Crystal & Symmetry & System & Functional & Remark & Result \\
\hline
In3AlAs2P2 & P3m1 & - & DFT-r2SCAN & - & wavenumber of the lowest-lying optical phonon at the Brillouin zone centre (negative if imaginary) 42.81 cm^-1; mean κ$_{lat}$ (T = 300 K) 28.14 W m⁻¹ K⁻¹; in-plane (⊥ c) lattice thermal conductivity at 300 K 30.96 W m⁻¹ K⁻¹; c-axis phonon thermal conductivity κ$_{ph}$ at T = 300 K 22.48 W m⁻¹ K⁻¹; mean phonon thermal conductivity κ$_{ph}$ at 300 K, excluding phonon-isotope scattering 28.24 W m⁻¹ K⁻¹ \\
BaPd & P6$_{3}$/mmc & - & HSE03 & - & calculated E$_{gap}$ 0.0 eV \\
ZrRuSn & P$\bar{6}$2m & - & revTPSS & - & mean density of states in a window of roughly ±0.2 eV centred on E$_{F}$ 0.585 states/eV per atom \\
CoPdAs & F$\bar{4}$3m & at the lattice parameters of RuPdAs & DFT-HSE06 & doubtful: the cells may be in different spin or electronic states, so their differences needn't come from the stated change & mean density of states in a window of roughly ±0.2 eV centred on E$_{F}$ 0.425 states/eV per atom \\